Calculated properties

Within HSE06 on r²SCAN geometries, an O atom (bonded to 2 Ga and 2 Zn; 2.93 Å from the defect) at an O vacancy with one H 2.2 Å away (charge -1; as H on metal; the missing O was bonded to 3 In and 1 Ga; the metals nearest to the vacant site are Ga at 1.6 Å, In at 2.2 Å, In at 2.5 Å, In at 2.5 Å and Ga at 3.4 Å) in non-crystalline In–Ga–Zn oxide with [In]:[Ga]:[Zn] = 2:1:2 (remark: such values missed their lab check; a learned potential made the glass; it may ionize in a larger cell; metals trap two of the electrons, and in HSE06 such forms are almost never as stable as charge +1) is found to have a nuclear quadrupole coupling constant C_Q of ¹⁷O of 2.82 MHz. An O atom (bonded to 1 In, 1 Ga and 2 Zn; 3.78 Å from the defect) at an O vacancy (charge +2; the missing O was bonded to 1 In and 1 Ga; nearest metals In at 2.3 Å, Zn at 2.9 Å, Ga at 3.1 Å, In at 3.2 Å and In at 3.3 Å) in amorphous InGaZnO4 (cooled at 3 K/ps) was studied in LAK on r²SCAN geometries (remark: such values missed their lab check; a learned potential made the glass; includes a lasting rearrangement of the glass), where its nuclear quadrupole coupling constant C_Q of ¹⁷O equals 1.75 MHz. Within LAK on r²SCAN geometries, an O atom (bonded to 3 Ga; 3.16 Å from the defect) at interstitial H (charge -1; as H on metal; nearest metals Ga at 1.6 Å, Ga at 1.8 Å, Ga at 2.8 Å, Ga at 2.8 Å and Ga at 3.0 Å) in Ga2O3 with an amorphous structure (remark: such values missed their lab check; a learned potential made the glass; usually not the lowest form at this charge; includes a lasting rearrangement of the glass) is found to have a nuclear quadrupole coupling constant C_Q of ¹⁷O of 5.72 MHz. Within r²SCAN, an O atom (bonded to 2 In and 1 Zn; 2.70 Å from the defect) at an O vacancy holding one H (charge -1; as H on metal; the missing O was bonded to 3 In and 1 Zn; nearest metals In at 1.6 Å, In at 2.0 Å, Zn at 2.3 Å, In at 2.7 Å and In at 3.6 Å) in amorphous In-Zn oxide (In:Zn = 1:3) (remark: such values missed their lab check; a learned potential made the glass; it may ionize in a larger cell; metals trap two of the electrons, and in HSE06 such forms are almost never as stable as charge +1; the sign means little, as η is near 1) is found to have a nuclear quadrupole coupling constant C_Q of ¹⁷O of 2.93 MHz and an electric field gradient asymmetry parameter of 0.97. An O atom (bonded to 1 Ga and 2 Zn; 2.99 Å from the defect) at interstitial H (charge -1; as H on metal; nearest metals Ga at 1.6 Å, Ga at 2.4 Å, Zn at 3.0 Å, Zn at 3.2 Å and Zn at 3.3 Å) in amorphous Ga-Zn oxide (Ga:Zn = 1:2) was studied in LAK on r²SCAN geometries (remark: such values missed their lab check; a learned potential made the glass; usually not the lowest form at this charge; includes a lasting rearrangement of the glass), where its nuclear quadrupole coupling constant C_Q of ¹⁷O equals 4.61 MHz. An O atom (bonded to 1 In and 2 Ga; 3.16 Å from the defect) at interstitial H (charge +1; as a hydroxyl; nearest metals Ga at 2.4 Å, Ga at 2.5 Å, Ga at 2.9 Å, In at 3.0 Å and Ga at 3.1 Å) in amorphous In-Ga oxide (In:Ga = 1:5) was studied in r²SCAN (remark: such values missed their lab check; a learned potential made the glass; includes a lasting rearrangement of the glass), where its nuclear quadrupole coupling constant C_Q of ¹⁷O equals 4.69 MHz and its electric field gradient asymmetry parameter equals 0.71. Within HSE06 on r²SCAN geometries, an O atom (bonded to 1 In and 2 Ga at 1.85 to 2.00 Å) in non-crystalline In–Ga–Zn oxide with [In]:[Ga]:[Zn] = 1:4:1 (defect-free, quenched sample 3) (remark: such values missed their lab check; a learned potential made the glass) is found to have a nuclear quadrupole coupling constant C_Q of ¹⁷O of 5.90 MHz. An O atom (bonded to 2 Ga and 1 Zn; 3.46 Å from the defect) at an O vacancy holding one H (charge -1; as H on metal; the missing O was bonded to 2 Ga and 1 Zn; nearest metals Ga at 1.4 Å, Zn at 1.8 Å, Ga at 2.2 Å, Ga at 3.1 Å and Ga at 3.2 Å) in amorphous Ga-Zn oxide (Ga:Zn = 2:1) was studied in r²SCAN (remark: such values missed their lab check; a learned potential made the glass; metals trap two of the electrons), where its nuclear quadrupole coupling constant C_Q of ¹⁷O equals 4.92 MHz and its electric field gradient asymmetry parameter equals 0.71. An O atom (bonded to 2 Ga and 1 Zn; 3.46 Å from the defect) at interstitial H (charge -1; as a hydroxyl; nearest metals Zn at 2.4 Å, Zn at 2.5 Å, Ga at 2.6 Å, Zn at 2.7 Å and Ga at 2.9 Å) in a-Ga-Zn-O (cation ratio Ga:Zn = 1:1) was studied in r²SCAN (remark: such values missed their lab check; a learned potential made the glass; metals trap two of the electrons), where its nuclear quadrupole coupling constant C_Q of ¹⁷O equals 5.89 MHz and its electric field gradient asymmetry parameter equals 0.38. Within r²SCAN, an O atom (bonded to 3 In and 1 Ga; 2.69 Å from the defect) at an O vacancy holding one H (charge -1; as H on metal; the missing O was bonded to 2 In and 1 Ga; nearest metals Ga at 1.8 Å, In at 2.0 Å, In at 2.4 Å, In at 3.4 Å and In at 3.5 Å) in amorphous In-Ga oxide (In:Ga = 2:1) (remark: such values missed their lab check; a learned potential made the glass; it may ionize in a larger cell; metals trap two of the electrons, and in HSE06 such forms are almost never as stable as charge +1; includes a lasting rearrangement of the glass) is found to have a nuclear quadrupole coupling constant C_Q of ¹⁷O of 2.25 MHz and an electric field gradient asymmetry parameter of 0.58. Within LAK on r²SCAN geometries, an O atom (bonded to 3 In; to 4 In without the defect; 3.02 Å from the defect) at an O vacancy holding one H (charge -1; as H on metal; the missing O was bonded to 3 In; nearest metals In at 1.9 Å, In at 2.0 Å, In at 3.4 Å, In at 3.5 Å and Zn at 3.5 Å) in a-In-Zn-O (cation ratio In:Zn = 5:1) (remark: such values missed their lab check; a learned potential made the glass; it may ionize in a larger cell; metals trap two of the electrons, and in HSE06 such forms are almost never as stable as charge +1) is found to have a nuclear quadrupole coupling constant C_Q of ¹⁷O of 4.59 MHz. Within HSE06 on r²SCAN geometries, an O atom (neighbours Ga at 1.85 Å (which has 5 O), Ga at 1.89 Å (5 O), Zn at 2.18 Å (4 O); 2.87 Å from the defect) at an O vacancy holding one H (charge -1; as H on metal; the missing O was bonded to 1 In, 1 Ga and 1 Zn; nearest metals In at 1.8 Å, Zn at 2.1 Å, Ga at 2.3 Å, In at 3.2 Å and In at 3.3 Å) in non-crystalline In–Ga–Zn oxide with [In]:[Ga]:[Zn] = 2:3:1 (remark: such values missed their lab check; a learned potential made the glass; it may ionize in a larger cell; metals trap two of the electrons, and in HSE06 such forms are almost never as stable as charge +1; includes a lasting rearrangement of the glass) is found to have a nuclear quadrupole coupling constant C_Q of ¹⁷O of 6.34 MHz and an electric field gradient asymmetry parameter of 0.57. An O atom (bonded to 3 Ga at 1.87 Å) in amorphous In-Ga oxide (In:Ga = 1:2) (defect-free, quenched sample 7) was studied in HSE06 on r²SCAN geometries (remark: such values missed their lab check; a learned potential made the glass), where its nuclear quadrupole coupling constant C_Q of ¹⁷O equals 6.52 MHz. An O atom (bonded to 2 In and 2 Zn; 3.49 Å from the defect) at an O vacancy (charge +2; the missing O was bonded to 2 In and 2 Zn; nearest metals Zn at 2.1 Å, In at 2.4 Å, Zn at 2.5 Å, In at 2.7 Å and In at 3.2 Å) in a-In-Zn-O (cation ratio In:Zn = 2:1) was studied in HSE06 on r²SCAN geometries (remark: such values missed their lab check; a learned potential made the glass), where its nuclear quadrupole coupling constant C_Q of ¹⁷O equals 3.26 MHz. An O atom (bonded to 1 In and 3 Zn; 3.25 Å from the defect) at an O vacancy (charge 0; the missing O was bonded to 2 In and 2 Zn; nearest metals In at 1.5 Å, Zn at 1.9 Å, Zn at 2.4 Å, In at 2.5 Å and Zn at 2.9 Å) in amorphous In-Zn oxide (In:Zn = 1:2) was studied in LAK on r²SCAN geometries (remark: such values missed their lab check; a learned potential made the glass; includes a lasting rearrangement of the glass), where its nuclear quadrupole coupling constant C_Q of ¹⁷O equals 2.97 MHz. An O atom (bonded to 4 Zn; 2.82 Å from the defect) at an O vacancy with one H 3.7 Å away (charge -1; as H on metal; the missing O was bonded to 1 Ga and 3 Zn; the metals nearest to the vacant site are Ga at 1.3 Å, Ga at 1.7 Å, Zn at 2.3 Å, Zn at 3.3 Å and Zn at 3.4 Å) in non-crystalline In–Ga–Zn oxide with [In]:[Ga]:[Zn] = 1:3:6 was studied in r²SCAN (remark: such values missed their lab check; a learned potential made the glass; metals trap two of the electrons, and in HSE06 such forms are almost never as stable as charge +1), where its nuclear quadrupole coupling constant C_Q of ¹⁷O equals 1.67 MHz and its electric field gradient asymmetry parameter equals 0.63. An O atom (bonded to 2 In and 1 Ga; to 3 In and 1 Ga without the defect; 2.77 Å from the defect) at interstitial H (charge -1; as a hydroxyl; nearest metals Ga at 2.3 Å, Ga at 2.6 Å, In at 2.6 Å, In at 2.9 Å and Ga at 3.1 Å) in a-In-Ga-O (cation ratio In:Ga = 1:1) was studied in r²SCAN (remark: such values missed their lab check; a learned potential made the glass; metals trap two of the electrons, and in HSE06 such forms are almost never as stable as charge +1; includes a lasting rearrangement of the glass), where its nuclear quadrupole coupling constant C_Q of ¹⁷O equals 3.91 MHz and its electric field gradient asymmetry parameter equals 0.40. An O atom (bonded to 3 Ga; 3.62 Å from the defect) at an O vacancy (charge 0; the missing O was bonded to 2 Ga and 1 Zn; nearest metals Ga at 1.3 Å, Zn at 1.8 Å, Ga at 2.4 Å, Ga at 2.9 Å and Zn at 3.5 Å) in a-Ga-Zn-O (cation ratio Ga:Zn = 5:1) was studied in LAK on r²SCAN geometries (remark: such values missed their lab check; a learned potential made the glass), where its nuclear quadrupole coupling constant C_Q of ¹⁷O equals 4.29 MHz. An O atom (bonded to 1 In and 2 Ga; to 2 In and 2 Ga without the defect; 3.88 Å from the defect) at an O vacancy (charge 0; the missing O was bonded to 1 In and 2 Ga; nearest metals In at 1.7 Å, Ga at 1.8 Å, Ga at 2.6 Å, Ga at 3.1 Å and In at 3.8 Å) in amorphous In-Ga-Zn oxide (In:Ga:Zn = 3:2:1) was studied in LAK on r²SCAN geometries (remark: such values missed their lab check; a learned potential made the glass), where its nuclear quadrupole coupling constant C_Q of ¹⁷O equals 3.67 MHz. An O atom (bonded to 3 In and 1 Zn; 4.00 Å from the defect) at an O vacancy with one H 2.2 Å away (charge -1; as H on metal; the missing O was bonded to 1 Ga and 2 Zn; the metals nearest to the vacant site are In at 1.6 Å, In at 1.8 Å, Ga at 2.5 Å, Zn at 2.6 Å and Zn at 3.2 Å) in amorphous In-Ga-Zn oxide (In:Ga:Zn = 2:1:3) was studied in r²SCAN (remark: such values missed their lab check; a learned potential made the glass; the structure isn't a minimum in HSE06; metals trap two of the electrons, and in HSE06 such forms are almost never as stable as charge +1; includes a lasting rearrangement of the glass), where its nuclear quadrupole coupling constant C_Q of ¹⁷O equals 3.93 MHz and its electric field gradient asymmetry parameter equals 0.58. Within HSE06 on r²SCAN geometries, an O atom (bonded to 2 In and 1 Ga; to 3 In and 1 Ga without the defect; 1.69 Å from the defect) at an O vacancy (charge +2; the missing O was bonded to 2 In and 1 Ga; nearest metals Ga at 2.1 Å, In at 2.5 Å, In at 2.7 Å, In at 3.1 Å and In at 3.2 Å) in amorphous In-Ga oxide (In:Ga = 3:1) (remark: such values missed their lab check; a learned potential made the glass) is found to have a nuclear quadrupole coupling constant C_Q of ¹⁷O of 4.78 MHz. Within r²SCAN, an O atom (bonded to 4 In; 2.28 Å from the defect) at an O vacancy (charge +2; the missing O was bonded to 4 In; nearest metals In at 2.2 Å, In at 2.4 Å, In at 2.7 Å, In at 2.8 Å and In at 3.5 Å) in non-crystalline In–Ga–Zn oxide with [In]:[Ga]:[Zn] = 10:1:1 (remark: such values missed their lab check; a learned potential made the glass; the sign means little, as η is near 1) is found to have a nuclear quadrupole coupling constant C_Q of ¹⁷O of -1.61 MHz and an electric field gradient asymmetry parameter of 0.92. An O atom (bonded to 1 In, 1 Ga and 1 Zn; 3.92 Å from the defect) at an O vacancy with one H 3.9 Å away (charge -1; as H on metal; the missing O was bonded to 1 In and 2 Ga; the metals nearest to the vacant site are In at 1.4 Å, Ga at 1.7 Å, Zn at 2.2 Å, Ga at 2.8 Å and Zn at 3.6 Å) in non-crystalline In–Ga–Zn oxide with [In]:[Ga]:[Zn] = 1:2:1 was studied in r²SCAN (remark: such values missed their lab check; a learned potential made the glass; metals trap two of the electrons, and in HSE06 such forms are almost never as stable as charge +1; the sign means little, as η is near 1), where its nuclear quadrupole coupling constant C_Q of ¹⁷O equals -3.29 MHz and its electric field gradient asymmetry parameter equals 0.91. An O atom (bonded to 4 Zn; 3.84 Å from the defect) at interstitial H (charge -1; as a hydroxyl; nearest metals Zn at 2.4 Å, Zn at 2.4 Å, Zn at 2.4 Å, Zn at 2.6 Å and Zn at 2.7 Å) in a-In-Zn-O (cation ratio In:Zn = 1:5) was studied in HSE06 on r²SCAN geometries (remark: such values missed their lab check; a learned potential made the glass; metals trap two of the electrons, and in HSE06 such forms are almost never as stable as charge +1; includes a lasting rearrangement of the glass), where its nuclear quadrupole coupling constant C_Q of ¹⁷O equals 2.92 MHz. An O atom (bonded to 3 In and 1 Zn at 1.99 to 2.37 Å) in amorphous In-Ga-Zn oxide (In:Ga:Zn = 3:1:1) (defect-free, quenched sample 5) was studied in r²SCAN (remark: such values missed their lab check; a learned potential made the glass), where its nuclear quadrupole coupling constant C_Q of ¹⁷O equals -2.72 MHz and its electric field gradient asymmetry parameter equals 0.37. An O atom (bonded to 4 Zn at 1.92 to 2.06 Å) in amorphous In-Ga-Zn oxide (In:Ga:Zn = 1:1:2) (defect-free, quenched sample 8) was studied in r²SCAN (remark: such values missed their lab check; a learned potential made the glass), where its nuclear quadrupole coupling constant C_Q of ¹⁷O equals -2.47 MHz and its electric field gradient asymmetry parameter equals 0.80.